First-principles data

* anatase HfO₂: RPBE (remark: doubtful: it includes the strain energy of another functional's geometry) formation energy -3.3 eV/atom [measured: HfO2 (monoclinic, P21/c): formation enthalpy -1144.7 kJ/mol (298 K)]
* monoclinic ordered NiGe₀.₂₅Si₀.₇₅ in #6, +3% (001) biaxial strain: PET-OMat-S (machine-learned potential) volume 13 Å³/atom
* monoclinic ordered Co₃As₀.₅P₀.₅ in #5, -1% (010) biaxial strain: PBEsol density of states within about 0.4 eV of the Fermi level 1.108 states/eV per atom, spin polarisation near the Fermi level -48.83 %, largest spin moment on one atom 1.332 μB, energy relative to the unstrained cell 1.997 meV/atom, mean in-plane stress, positive in tension -3.058 GPa
* Ti4FeS8 in C2/m, at 5 GPa: r2SCAN density of states within about 0.4 eV of the Fermi level 0.421 states/eV per atom
* hexagonal SrAlGa in #187: PBEsol density of states within about 0.2 eV of the Fermi level 0.533 states/eV per atom, mean Fermi velocity 4.755 10⁵ m/s
* KAg3Se2 in C2/m, +3% biaxial strain in the (010) plane, other dimensions held: r2SCAN energy relative to the unstrained cell 8.664 meV/atom, mean in-plane stress, positive in tension 1.816 GPa
* InGaSb2 in F-43m: PET-MAD-S 1.6 (machine-learned potential) bulk modulus 44 GPa
* Bi₃AsSe₆, ultrathin sheet, uniaxially strained by +2.4% along a shortest lattice vector: r2SCAN electron effective mass 0.14 m_e